1. RhSi₃P₃ [No. 160]: r2SCAN meta-GGA computed band gap 0.70 eV
2. CdYRbO₃ [No. 63]: HSE06 hybrid DFT computed band gap 3.47 eV
3. CoYTe [No. 216]: HSE06 hybrid DFT computed band gap 1.31 eV
4. Cu₃Os₂Ti₃ [No. 123]: GGA-PBE computed band gap 0.00 eV
5. K2PtBr6 [P21/c]: HSE06 hybrid DFT computed band gap 2.37 eV
6. UB2C [R-3m]: r2SCAN meta-GGA computed band gap 0.00 eV; vs expt.: band gap 0 eV (β, rhombohedral, a metal, no gap)
7. rock-salt SrSe [Fm-3m]: DD-r2SCANH with spin-orbit coupling computed band gap 3.70 eV; vs expt.: optical gap 3.73 eV (NaCl type, 300 K, absorption edge)
8. MnLi₅N₄ [No. 59]: r2SCAN meta-GGA computed band gap 1.19 eV
9. LaBa₂SbO₆ [No. 225]: HSE06 hybrid DFT computed band gap 5.83 eV
10. ordered Rb₀.₅K₀.₅MgF₃ [No. 123]: PBE0 computed band gap 10.24 eV
11. LiHF₂ [No. 166]: GGA-PBE computed band gap 8.06 eV
12. Lu4Hf3N4S6 [Pm]: HSE06 hybrid DFT computed band gap 1.95 eV